crystal	symmetry	system	theory	remark	result
V2MoSi	P4_2/mmc	neutral silicon-on-vanadium antisite, calculated in a cell of 32 atoms	r2SCAN meta-GGA	doubtful: the average over energy may be far from the value at the Fermi level itself, and can even change the other way	average DOS within approximately ±0.4 eV of the Fermi level 0.604 states/eV per atom
WIrRh2	Amm2	neutral Ir-on-W antisite (site 2 of 2), 32-atom cell	DFT (PBEsol)	-	average DOS within approximately ±0.4 eV of the Fermi level 0.808 states/eV per atom
SrYIr4	F-43m	neutral Ir-on-Y antisite, 24-atom cell, from the pure elements	vdW-DF3-opt1	-	formation enthalpy 4.9 eV
PdAg2	Pnma	(001) surface, 4.5 Å film	r2SCAN meta-GGA	doubtful	average DOS within approximately ±0.2 eV of the Fermi level 0.358 states/eV per atom
ordered CdS0.25Te0.75	Pmm2	gallium atom occupying a cadmium lattice site (next to 4 Te), 1-in-16 replacement	HSE06 hybrid DFT	doubtful: it includes the strain energy of another functional's geometry	substitution energy 1.2 eV
Fe2Pt4Ni3	C2/m	-	DFT (PBEsol)	-	longitudinal sound speed in the polycrystalline material 4.947 km/s; transverse wave speed cT in a polycrystalline solid 2.556 km/s; Debye temperature derived from elastic moduli 363.8 K
Mn3Cu4Ge2	P-62m	-	SevenNet-0 (machine-learned potential)	-	volume per atom 13 Å³ per atom
VPtS2Se2	C2/m	-	r2SCAN+D3(BJ)	-	formation energy -0.7 eV atom⁻¹
Mg5ZnO6	P4/mmm	gold atom occupying a zinc lattice site, 1-in-4 replacement	HSE06 hybrid DFT	-	calculated E_LUMO − E_HOMO 0.000 eV
Pb4CdSeS2Te2	C2/m	-	SevenNet-0 (machine-learned potential)	-	bulk modulus K 41 GPa
La2Ir4CuGa3	P-4m2	neutral gallium vacancy defect (4-fold site), 30-site supercell, all Δμ = 0 relative to the elemental phases	DFT (PBEsol)	-	formation enthalpy 2.8 eV
Nb5Au	P2/m	-	vdW-DF2	-	average DOS within approximately ±0.4 eV of the Fermi level 0.955 states/eV per atom
RuAgCu2	P3m1	-	r2SCAN meta-GGA	-	average DOS within approximately ±0.2 eV of the Fermi level 0.588 states/eV per atom; average band velocity magnitude at EF 5.430 10⁵ m/s; electron spin polarization in an energy window around EF -16.70 %; maximum site-projected spin moment 1.101 Bohr magnetons
BaTiBi3	P63/mmc	(10-10) surface, 13.0 Å film	BEEF-vdW	doubtful: it includes the strain energy of another functional's geometry	surface energy γ 0.3 J/m²
Na2Be5Zn3P6	Cm	-	DFT (PBEsol)	-	mixing energy relative to NaBe4P3 and NaZn4P3 in the R-3m structure 55.95 meV per atom
Sc5Si3	P6_3/mcm	-	rVV10	-	average DOS within approximately ±0.4 eV of the Fermi level 0.698 states/eV per atom